Computed values

Bi2Ba9Te6 in P21/c / r2SCAN+rVV10 / magnetization M: 0.0 μB/atom
CrSr3O5 in P4/ncc / r²SCAN / magnetization M: 0.0 μB/atom